DFT results

Formula & Symmetry & Case & Functional & Remark & Result & observed \\
\hline
NiAgSn$_2$ & P-3m1, no. 164 & (01-11) surface plane, spin polarization neglected & r2SCAN+rVV10 & - & specific surface energy 1.24 J m-2 & - \\
EuCu2O4 & I41/a & - & r²SCAN & - & ρ 7.20 g/cc; E$_{compound}$ − E$_{competing}$ phases -67 meV atom⁻¹; cohesive energy per atom 4.69 eV/atom; DOS at the Fermi level 0.50 per eV per atom & - \\
zirconium orthosilicate (ZrSiO$_4$) & I4$_1$/amd, no. 141 & wavelength: 589 & HSE06 with independent particles, at long wavelengths & - & static refractive index (HSE06, independent-particle approximation) 1.87; static-limit birefringence Δn(0) at the HSE06 independent-particle level 0.056 & refractive index = 1.923 (zircon, white light), size of the birefringence = 0.059 (zircon, at 589 nm) \\
Zn$_7$FeTa$_8$O$_{28}$ & P1, no. 1 & - & r²SCAN & the magnetic order is undecided & maximum local magnetic moment 3.22 μ_B; μ$_{0M}$ 0.08 T; lowest energy among non-FM spin configurations, referenced to FM 0.0 meV per magnetic atom & - \\
silver(I) tellurite (Ag$_2$TeO$_3$) & P2$_1$/c, no. 14 & - & HSE & - & theoretical band gap 3.12 eV & - \\
BiIrO4 & C2/c & - & r²SCAN & - & ΔE$_f$ -1.03 eV/atom & - \\
Ga$_2$ZrI$_6$ & R-3, no. 148 & (2-1-16) surface plane & r2SCAN+D4 & - & specific surface energy 0.16 J m-2 & - \\
ScMo$_2$Al$_4$ & I4/mmm, no. 139 & (001) surface plane & r²SCAN & - & specific surface energy 2.06 J m-2 & - \\